First-principles data

## Tl2O (R-3m)
r2SCAN+rVV10 and r2SCAN results
most intense Raman peak: 112 cm⁻¹
percentage of the total Raman spectral area in the strongest line: 62
absolute Raman efficiency of the dominant peak: 6000 ×10⁻⁹ per cm per sr
Raman efficiency summed over all modes: 9700 ×10⁻⁹ per cm per sr
directionally averaged high-frequency permittivity: 12.42

## Bi2ZnO4 (C2/m)
r2SCAN+rVV10 and r2SCAN results
most intense Raman peak: 144 cm⁻¹
percentage of the total Raman spectral area in the strongest line: 25
absolute Raman efficiency of the dominant peak: 750 ×10⁻⁹ per cm per sr
Raman efficiency summed over all modes: 3100 ×10⁻⁹ per cm per sr
directionally averaged high-frequency permittivity: 5.48

## S3 Se1 W2 (Pm, No. 6)
r2SCAN+rVV10 and r2SCAN results
most intense Raman peak: 264 cm⁻¹
percentage of the total Raman spectral area in the strongest line: 25
absolute Raman efficiency of the dominant peak: 980 ×10⁻⁹ per cm per sr
Raman efficiency summed over all modes: 3900 ×10⁻⁹ per cm per sr
directionally averaged high-frequency permittivity: 10.97

## beta-Ga2O3 (C2/m)
r2SCAN results
most intense Raman peak: 200 cm⁻¹
percentage of the total Raman spectral area in the strongest line: 27
absolute Raman efficiency of the dominant peak: 35 ×10⁻⁹ per cm per sr
Raman efficiency summed over all modes: 130 ×10⁻⁹ per cm per sr
directionally averaged high-frequency permittivity: 3.77
experimental value: electronic permittivity = 3.57 (β)

## BiTeI (P3m1)
r2SCAN+rVV10 and r2SCAN results
most intense Raman peak: 109 cm⁻¹
percentage of the total Raman spectral area in the strongest line: 46
absolute Raman efficiency of the dominant peak: 17000 ×10⁻⁹ per cm per sr
Raman efficiency summed over all modes: 36000 ×10⁻⁹ per cm per sr
directionally averaged high-frequency permittivity: 10.47
experimental value: electronic permittivity = 19 (in the basal plane)

## calcium phosphide (CaP) (P6̄m2, No. 187)
r2SCAN results
most intense Raman peak: 332 cm⁻¹
percentage of the total Raman spectral area in the strongest line: 97
absolute Raman efficiency of the dominant peak: 33000 ×10⁻⁹ per cm per sr
Raman efficiency summed over all modes: 34000 ×10⁻⁹ per cm per sr
directionally averaged high-frequency permittivity: 7.53

## post-perovskite MgGeO₃ (Cmcm, No. 63)
r2SCAN results
most intense Raman peak: 668 cm⁻¹
percentage of the total Raman spectral area in the strongest line: 77
absolute Raman efficiency of the dominant peak: 150 ×10⁻⁹ per cm per sr
Raman efficiency summed over all modes: 200 ×10⁻⁹ per cm per sr
directionally averaged high-frequency permittivity: 3.65

## Ag1 Bi2 S6 Sb1 (R3, No. 146)
r2SCAN+rVV10 and r2SCAN results
most intense Raman peak: 298 cm⁻¹
percentage of the total Raman spectral area in the strongest line: 41
absolute Raman efficiency of the dominant peak: 25000 ×10⁻⁹ per cm per sr
Raman efficiency summed over all modes: 62000 ×10⁻⁹ per cm per sr
directionally averaged high-frequency permittivity: 10.93

## Ge1 In2 N4 Zn1 (I4̄2m, No. 121)
r2SCAN results
most intense Raman peak: 522 cm⁻¹
percentage of the total Raman spectral area in the strongest line: 71
absolute Raman efficiency of the dominant peak: 1800 ×10⁻⁹ per cm per sr
Raman efficiency summed over all modes: 2500 ×10⁻⁹ per cm per sr
directionally averaged high-frequency permittivity: 7.02

## zinc aluminum telluride (ZnAl₂Te₄) (I4̄, No. 82)
r2SCAN+rVV10 and r2SCAN results
most intense Raman peak: 106 cm⁻¹
percentage of the total Raman spectral area in the strongest line: 60
absolute Raman efficiency of the dominant peak: 3900 ×10⁻⁹ per cm per sr
Raman efficiency summed over all modes: 6500 ×10⁻⁹ per cm per sr
directionally averaged high-frequency permittivity: 7.37

## γ-Ge₃N₄
r2SCAN results
most intense Raman peak: 725 cm⁻¹
percentage of the total Raman spectral area in the strongest line: 66
absolute Raman efficiency of the dominant peak: 160 ×10⁻⁹ per cm per sr
Raman efficiency summed over all modes: 240 ×10⁻⁹ per cm per sr
directionally averaged high-frequency permittivity: 6.31

## GaSe (P-6m2)
r2SCAN+rVV10 and r2SCAN results
most intense Raman peak: 135 cm⁻¹
percentage of the total Raman spectral area in the strongest line: 75
absolute Raman efficiency of the dominant peak: 4100 ×10⁻⁹ per cm per sr
Raman efficiency summed over all modes: 5400 ×10⁻⁹ per cm per sr
directionally averaged high-frequency permittivity: 6.86
experimental value: electronic permittivity = 7.1 (ε, single crystal, in the basal plane, 298 K, 0.8-1.1 um, reflectance)

## Al1 N1 O1 Zn1 (Pmc2₁, No. 26)
r2SCAN results
most intense Raman peak: 353 cm⁻¹
percentage of the total Raman spectral area in the strongest line: 25
absolute Raman efficiency of the dominant peak: 51 ×10⁻⁹ per cm per sr
Raman efficiency summed over all modes: 200 ×10⁻⁹ per cm per sr
directionally averaged high-frequency permittivity: 4.20

## Cd1 Cs1 O4 P1 (P2₁, No. 4)
r2SCAN results
most intense Raman peak: 277 cm⁻¹
percentage of the total Raman spectral area in the strongest line: 26
absolute Raman efficiency of the dominant peak: 48 ×10⁻⁹ per cm per sr
Raman efficiency summed over all modes: 180 ×10⁻⁹ per cm per sr
directionally averaged high-frequency permittivity: 2.72

## Ba4 Nb2 O12 Te1 (R3m, No. 160)
r2SCAN results
most intense Raman peak: 213 cm⁻¹
percentage of the total Raman spectral area in the strongest line: 14
absolute Raman efficiency of the dominant peak: 220 ×10⁻⁹ per cm per sr
Raman efficiency summed over all modes: 1600 ×10⁻⁹ per cm per sr
directionally averaged high-frequency permittivity: 4.33

## Na₂HPO₃·5H₂O (Pmn2₁, No. 31)
r2SCAN+rVV10 and r2SCAN results
most intense Raman peak: 3546 cm⁻¹
percentage of the total Raman spectral area in the strongest line: 17
absolute Raman efficiency of the dominant peak: 41 ×10⁻⁹ per cm per sr
Raman efficiency summed over all modes: 250 ×10⁻⁹ per cm per sr
directionally averaged high-frequency permittivity: 2.14

## silver bismuth molybdenum oxide (AgBiMo₂O₈) (I4̄m2, No. 119)
r2SCAN results
most intense Raman peak: 884 cm⁻¹
percentage of the total Raman spectral area in the strongest line: 28
absolute Raman efficiency of the dominant peak: 760 ×10⁻⁹ per cm per sr
Raman efficiency summed over all modes: 2700 ×10⁻⁹ per cm per sr
directionally averaged high-frequency permittivity: 4.52

## KAl₂(PO₄)₂(OH)·4H₂O (Pba2, No. 32)
r2SCAN+rVV10 and r2SCAN results
most intense Raman peak: 3422 cm⁻¹
percentage of the total Raman spectral area in the strongest line: 9
absolute Raman efficiency of the dominant peak: 18 ×10⁻⁹ per cm per sr
Raman efficiency summed over all modes: 200 ×10⁻⁹ per cm per sr
directionally averaged high-frequency permittivity: 2.43

## cadmium selenide (CdSe) (R3m, No. 160)
r2SCAN+rVV10 and r2SCAN results
most intense Raman peak: 172 cm⁻¹
percentage of the total Raman spectral area in the strongest line: 33
absolute Raman efficiency of the dominant peak: 43 ×10⁻⁹ per cm per sr
Raman efficiency summed over all modes: 130 ×10⁻⁹ per cm per sr
directionally averaged high-frequency permittivity: 6.41
experimental value: CdSe (wurtzite, P63mc): electronic permittivity = 6.1 (directional average)

## magnesium zinc selenide (MgZnSe₂) (Pmn2₁, No. 31)
r2SCAN+rVV10 and r2SCAN results
most intense Raman peak: 61 cm⁻¹
percentage of the total Raman spectral area in the strongest line: 22
absolute Raman efficiency of the dominant peak: 23 ×10⁻⁹ per cm per sr
Raman efficiency summed over all modes: 100 ×10⁻⁹ per cm per sr
directionally averaged high-frequency permittivity: 5.19

## O5 Se1 Sr2 (I4mm, No. 107)
r2SCAN results
most intense Raman peak: 690 cm⁻¹
percentage of the total Raman spectral area in the strongest line: 27
absolute Raman efficiency of the dominant peak: 110 ×10⁻⁹ per cm per sr
Raman efficiency summed over all modes: 410 ×10⁻⁹ per cm per sr
directionally averaged high-frequency permittivity: 3.11

## Ag2 O4 Si1 Zn1 (Pc, No. 7)
r2SCAN results
most intense Raman peak: 856 cm⁻¹
percentage of the total Raman spectral area in the strongest line: 52
absolute Raman efficiency of the dominant peak: 130 ×10⁻⁹ per cm per sr
Raman efficiency summed over all modes: 250 ×10⁻⁹ per cm per sr
directionally averaged high-frequency permittivity: 4.04